Relaxed structures from a DFT study of these cases:
- the Si-O pair (Si on Cu's site and interstitial O) in CuAl2 (I4/mcm); θ phase structure, 96-site supercell
- Si on Cu's site in CuAl2 (I4/mcm); θ phase structure, 96-site supercell
- interstitial O in CuAl2 (I4/mcm); θ phase structure, 96-site supercell

They can include metastable forms, forms that only their symmetry keeps from distorting, and reference structures, such as a clean host or a free molecule. Many lattices were held, and may come from another functional. Learned potentials proposed many of the starting structures, and made any amorphous part.

A supercell with Si in place of Cu and interstitial O (64 Al, 31 Cu, 1 O and 1 Si atoms), relaxed in r2SCAN:
97
Lattice="0 -11.9845 0 11.9845 0 0 -5.9923 -5.9923 9.5887" pbc="T T T"
Al 8.018 -6.977 0
Al 7.041 -4.123 0.044
Al 4.897 -1.902 0.068
Cu 0.012 -11.964 1.203
Cu 5.982 -11.901 1.193
Cu 2.983 -8.988 1.199
Cu 9.001 -8.988 1.199
Cu 5.982 -6.076 1.204
Cu 0.012 -6.013 1.194
Cu 2.921 -2.996 1.199
O 6.014 -2.996 1.199
Si 9.107 -2.996 1.199
Al 4.897 -4.09 2.33
Al 3.862 -12.852 2.431
Al 9.973 -12.834 2.432
Al 2.001 -10.976 2.41
Al 8.018 -11 2.397
Al -0.94 -9.925 2.414
Al 5.019 -9.919 2.408
Al 0.951 -8.05 2.414
Al 6.949 -8.065 2.413
Al 3.938 -6.968 2.401
Al 10.008 -7.001 2.4
Al 2.041 -5.054 2.399
Al -0.86 -3.995 2.437
Al 0.933 -2.025 2.407
Al 7.041 -1.869 2.353
Al 8.086 -5.199 2.457
Cu 8.968 -3.001 3.532
Cu 0.013 -11.97 3.619
Cu 5.975 -11.987 3.59
Cu 2.992 -8.983 3.616
Cu 8.993 -8.99 3.606
Cu 0.015 -6.018 3.612
Cu 5.976 -5.98 3.595
Cu 3.017 -2.992 3.584
Al -0.949 -14.038 4.78
Al 5.043 -14.028 4.797
Al 2.049 -12.939 4.803
Al 8.068 -12.909 4.802
Al -2.02 -11.013 4.819
Al 3.947 -11.023 4.815
Al 0.961 -9.938 4.845
Al 6.943 -9.931 4.799
Al -0.95 -8.046 4.825
Al 5.037 -8.041 4.816
Al 2.034 -6.963 4.825
Al 8.026 -6.949 4.814
Al 3.916 -5.064 4.815
Al -2.047 -5.041 4.784
Al 0.957 -3.956 4.807
Al 6.95 -3.945 4.777
Cu -2.996 -14.977 5.96
Cu 3 -14.984 5.981
Cu 0.011 -11.991 6.009
Cu 6.003 -11.978 5.977
Cu -2.993 -8.985 6.005
Cu 2.996 -8.992 6.025
Cu -0.01 -6 6.002
Cu 5.982 -5.985 5.984
Al 6.953 -14.031 7.141
Al -0.956 -15.928 7.17
Al 5.042 -15.923 7.161
Al 0.951 -14.038 7.187
Al 3.972 -12.956 7.167
Al -2.045 -12.946 7.17
Al 2.076 -11.06 7.184
Al -3.943 -11.03 7.183
Al -0.949 -9.941 7.189
Al 5.044 -9.931 7.206
Al 0.958 -8.039 7.209
Al 6.949 -8.028 7.179
Al -2.076 -6.921 7.171
Al 3.945 -6.944 7.202
Al -3.959 -5.021 7.161
Al 2.033 -5.036 7.172
Cu -3 -14.986 8.37
Cu 3.001 -14.979 8.38
Cu -0.018 -11.982 8.396
Cu 6.005 -11.999 8.367
Cu -2.975 -8.993 8.402
Cu -0.016 -6.005 8.391
Cu 6.007 -5.966 8.374
Cu 2.976 -8.984 8.454
Al 5.133 -7.989 9.549
Al 2.094 -6.786 9.528
Al -2.054 -17.001 9.584
Al 4.016 -16.968 9.586
Al -5.041 -15.919 9.572
Al 0.957 -15.905 9.572
Al -0.973 -14.05 9.578
Al 5.052 -14.044 9.572
Al -3.991 -12.993 9.575
Al -2.131 -11.117 9.555
Al 3.98 -11.136 9.554
Al -5.06 -9.96 9.579
Al -3.951 -6.931 9.587

A supercell with Si in place of Cu and interstitial O (64 Al, 31 Cu, 1 O and 1 Si atoms), relaxed in r2SCAN:
97
Lattice="0 -11.9845 0 11.9845 0 0 -5.9923 -5.9923 9.5887" pbc="T T T"
Al 0.956 -9.938 0.004
Al 0.956 -3.957 0.006
Cu 0 -12.008 1.208
Cu 5.986 -11.973 1.191
Cu 2.996 -8.996 1.196
Cu 8.988 -8.984 1.188
Cu 0.01 -5.979 1.205
Cu 5.994 -6.005 1.189
Cu 2.982 -3.001 1.207
Si 8.997 -2.988 1.207
Al 3.956 -12.924 2.394
Al 9.88 -12.756 2.393
Al 2.05 -11.011 2.403
Al 7.963 -10.964 2.395
Al -0.956 -9.914 2.386
Al 5.041 -9.927 2.385
Al 0.972 -8.059 2.389
Al 6.938 -8.053 2.385
Al 3.991 -7.002 2.394
Al 9.956 -6.975 2.395
Al 2.135 -5.126 2.357
Al 8.004 -5.129 2.431
Al 5.059 -3.976 2.38
Al 6.854 -2.006 2.421
Al -1.049 -4.142 2.488
Al 1.105 -1.899 2.462
Cu 8.909 -2.998 3.542
Cu 5.983 -11.952 3.606
Cu 0.015 -11.902 3.603
Cu 3.007 -8.989 3.61
Cu 8.982 -8.987 3.598
Cu 0.014 -6.088 3.605
Cu 5.974 -6.017 3.602
O 0.002 -2.993 3.59
Cu 3.08 -2.998 3.591
Al -1.108 -13.882 4.71
Al 1.102 -4.098 4.72
Al 5.061 -14.01 4.817
Al 2.136 -12.851 4.828
Al 8.027 -12.927 4.779
Al -2.042 -11.013 4.809
Al 3.996 -10.977 4.825
Al 0.967 -9.921 4.832
Al 6.938 -9.922 4.817
Al -0.959 -8.063 4.813
Al 5.042 -8.047 4.832
Al 2.054 -6.965 4.818
Al 7.98 -6.996 4.806
Al -2.138 -5.125 4.826
Al 3.956 -5.049 4.798
Al 6.927 -3.956 4.79
Cu -2.977 -14.984 5.966
Cu 2.971 -14.975 5.976
Cu 0.009 -12.022 5.982
Cu 6.008 -11.974 6.003
Cu -2.995 -8.991 6.003
Cu 2.999 -8.983 6.025
Cu -0.013 -5.966 5.982
Cu 5.981 -5.987 6
Al -0.968 -15.929 7.18
Al 5.04 -15.921 7.183
Al 0.949 -14.042 7.19
Al 6.951 -14.036 7.171
Al -2.068 -12.925 7.197
Al 3.958 -12.941 7.18
Al -3.951 -11.018 7.199
Al 2.046 -11.029 7.213
Al -0.948 -9.948 7.181
Al 5.043 -9.932 7.231
Al 0.95 -8.039 7.21
Al 6.951 -8.028 7.201
Al 3.956 -6.954 7.216
Al -2.048 -6.943 7.193
Al 2.059 -5.055 7.192
Al -3.949 -5.029 7.179
Cu -3.003 -14.978 8.378
Cu 2.993 -14.984 8.374
Cu -0.013 -12.006 8.371
Cu 6.011 -11.995 8.391
Cu -2.995 -8.984 8.401
Cu -0.012 -5.976 8.372
Cu 6.007 -5.974 8.39
Cu 3.002 -8.994 8.458
Al 3.945 -11.14 9.535
Al -2.034 -17.004 9.579
Al 3.97 -17.009 9.579
Al 0.95 -15.923 9.565
Al -0.965 -14.033 9.562
Al 5.044 -14.038 9.583
Al 2.012 -12.964 9.579
Al -3.942 -12.946 9.587
Al -2.047 -11.035 9.58
Al 0.873 -9.964 9.56
Al -0.958 -8.019 9.586
Al 5.114 -8.01 9.555
Al -3.913 -6.917 9.567
Al 2.022 -6.861 9.56

A supercell with Si in place of Cu and interstitial O (64 Al, 31 Cu, 1 O and 1 Si atoms), relaxed in r2SCAN:
97
Lattice="0 -11.9845 0 11.9845 0 0 -5.9923 -5.9923 9.5887" pbc="T T T"
Al 3.942 -11.02 0
Al 0.94 -9.912 0.02
Al 5.028 -8.038 0.004
Al 11.024 -8.033 0.002
Al 8.019 -6.953 0.024
Al 5.054 -2.052 0.018
Al 2.053 -0.948 0.003
Cu 0.007 -11.973 1.191
Cu 5.982 -11.981 1.186
Cu 2.994 -8.989 1.193
Cu 8.984 -8.991 1.205
Cu 0.009 -6.001 1.207
Cu 5.982 -6.004 1.208
Cu 2.997 -2.998 1.184
Si 8.991 -2.995 1.219
Al 3.941 -12.935 2.375
Al 9.965 -12.858 2.432
Al 2.049 -11.023 2.376
Al 8.021 -11.026 2.392
Al -0.953 -9.934 2.393
Al 5.019 -9.948 2.39
Al 6.918 -8.067 2.375
Al 0.965 -8.039 2.398
Al 3.946 -6.952 2.4
Al 9.955 -6.954 2.389
Al 8.002 -5.118 2.417
Al 2.054 -5.049 2.396
Al -0.847 -3.951 2.402
Al 5.028 -3.967 2.387
Al 0.975 -2.011 2.389
Al 6.867 -2.013 2.426
Cu 0.025 -11.976 3.598
Cu 5.976 -11.959 3.594
Cu 3.003 -8.992 3.602
Cu 8.992 -8.965 3.603
Cu -0.014 -6.015 3.612
Cu 5.995 -5.999 3.617
Cu 2.989 -2.994 3.582
Cu 8.983 -3.021 3.56
Al 6.855 -3.856 4.744
Al -0.943 -14.017 4.786
Al 4.985 -13.971 4.798
Al 2.061 -12.93 4.787
Al 8.03 -12.914 4.771
Al -2.027 -11.049 4.797
Al 3.936 -11.034 4.802
Al 1.012 -9.986 4.816
Al 6.939 -9.95 4.796
Al -0.867 -8.131 4.757
Al 5.02 -8.046 4.821
Al 2.069 -6.959 4.805
Al 3.923 -5.028 4.787
Al 0.972 -3.951 4.805
Al 7.882 -7.094 4.869
Al -1.895 -4.891 4.855
Cu 2.996 -14.972 5.991
Cu -2.995 -14.899 5.973
Cu 0.022 -11.991 5.995
Cu 5.986 -11.977 5.992
Cu -2.997 -9.064 5.99
Cu 2.998 -8.998 6.02
O -2.999 -5.986 5.977
Cu 0.073 -6.003 5.993
Cu 5.909 -5.987 5.998
Al -1.907 -7.088 7.11
Al -4.093 -4.878 7.101
Al 5.025 -15.918 7.187
Al -0.876 -15.841 7.215
Al 1.001 -13.989 7.19
Al 6.944 -14.014 7.17
Al -2.035 -12.923 7.186
Al 3.946 -12.929 7.191
Al -3.949 -11.053 7.195
Al 2.06 -11.043 7.222
Al -0.948 -9.964 7.179
Al 4.989 -9.988 7.216
Al 6.86 -8.119 7.214
Al 0.97 -8.049 7.211
Al 3.925 -6.956 7.228
Al 2.06 -5.029 7.189
Cu -2.993 -14.999 8.372
Cu 3 -14.978 8.396
Cu -0.007 -12.001 8.391
Cu 6.008 -12.002 8.389
Cu -3.001 -8.962 8.375
Cu -0.046 -5.975 8.37
Cu 6.031 -5.976 8.375
Cu 2.991 -8.993 8.461
Al 3.964 -17.021 9.587
Al 0.949 -15.926 9.587
Al -3.942 -12.946 9.587
Al 3.976 -11.11 9.585
Al -2.055 -11.037 9.583
Al -5.028 -9.962 9.587
Al 0.887 -9.981 9.566
Al 5.113 -8.011 9.573
Al 2.015 -6.865 9.559
